Computed values

the gas-phase dissociative ionization e⁻ + HfF3Cl → HfF2Cl + F⁺ + 2 e⁻ by CCSD(T)//ωB97X-D3(BJ) (remark: not checked against measurements) → thermochemical threshold at 0 K 24.25 eV
gas-phase dissociative electron attachment e⁻ + BF3(NCMe) → BF2(NCMe)⁻ + F, NCMe: acetonitrile by CCSD(T)//ωB97X-D3(BJ) (remark: not checked against measurements) → thermochemical threshold at 0 K 4.92 eV
electron-impact ion-pair formation from gas-phase Ru(CO)$_{2}$(PH$_{3}$) producing Ru(CO)$_{2}$⁻ and PH$_{3}$⁺ by r2SCAN-D4//ωB97X-D3(BJ) (remark: not checked against measurements) → thermochemical threshold at 0 K 9.62 eV
gas-phase dissociative ionization e⁻ + PdCp → Pd + Cp⁺ + 2 e⁻ by B2GP-PLYP-D3(BJ)//ωB97X-D3(BJ) (remark: not checked against measurements; a structure keeps a stray imaginary mode) → thermochemical threshold at 0 K 10.07 eV
electron-attachment-induced fragmentation of vapor-phase Si(GeH$_{3}$)Cl$_{3}$ into Si(GeH$_{3}$)Cl$_{2}$⁻ and neutral Cl by r2SCAN-D4//ωB97X-D3(BJ) (remark: not checked against measurements) → thermochemical threshold at 0 K 2.11 eV
loss of F⁻ from TiF$_{3}$(OH) on gas-phase electron attachment to leave neutral TiF$_{2}$(OH) by r2SCAN-D4//ωB97X-D3(BJ) (remark: not checked against measurements) → thermochemical threshold at 0 K 2.74 eV
the gas-phase dissociative ionization e⁻ + Sn(OH)(OiPr) → Sn(OiPr) + OH⁺ + 2 e⁻ by PBE0-D3(BJ)//ωB97X-D3(BJ) (remark: not checked against measurements) → thermochemical threshold at 0 K 16.92 eV
the gas-phase dissociative ionization e⁻ + IrO2(OH) → IrO2 + OH⁺ + 2 e⁻ by r2SCAN-D4//ωB97X-D3(BJ) (remark: not checked against measurements) → thermochemical threshold at 0 K 16.86 eV
loss of F⁻ from GaF(OH)$_{2}$ on gas-phase electron attachment to leave neutral Ga(OH)$_{2}$ by PBE0-D3(BJ)//ωB97X-D3(BJ) (remark: not checked against measurements) → thermochemical threshold at 0 K 1.95 eV
F⁻ formation from gaseous TiF$_{4}$(AsH$_{3}$) by electron-induced ion-pair dissociation, leaving TiF$_{3}$(AsH$_{3}$)⁺ by r2SCAN-D4//ωB97X-D3(BJ) (remark: not checked against measurements) → thermochemical threshold at 0 K 9.62 eV
gas-phase dissociative ionization e⁻ + AsH2(NEtMe) → AsH2 + NEtMe⁺ (rearranged) + 2 e⁻ by B2GP-PLYP-D3(BJ)//ωB97X-D3(BJ) (remark: not checked against measurements) → thermochemical threshold at 0 K 7.41 eV
electron-attachment-induced fragmentation of vapor-phase AsO$_{2}$F into AsOF⁻ and neutral O by PBE0-D3(BJ)//ωB97X-D3(BJ) (remark: not checked against measurements) → thermochemical threshold at 0 K 1.20 eV
gas-phase ion-pair formation e⁻ + InCl2(OPh) → InCl2⁻ + OPh⁺ + e⁻ by PBE0-D3(BJ)//ωB97X-D3(BJ) (remark: not checked against measurements) → thermochemical threshold at 0 K 7.55 eV
F⁺ fragment ion production via e⁻ + CHF$_{2}$I → CHFI + F⁺ + 2e⁻ in the gas phase by r2SCAN-D4//ωB97X-D3(BJ) → thermochemical threshold at 0 K 22.36 eV
gas-phase dissociative ionization e⁻ + PH2(OtBu) → PH2⁺ + OtBu + 2 e⁻ by CCSD(T)//ωB97X-D3(BJ) (remark: not checked against measurements) → thermochemical threshold at 0 K 13.17 eV
the gas-phase dissociative ionization e⁻ + Se(SiH3)2 → Se(SiH3) + SiH3⁺ + 2 e⁻ by r2SCAN-D4//ωB97X-D3(BJ) (remark: not checked against measurements) → thermochemical threshold at 0 K 11.46 eV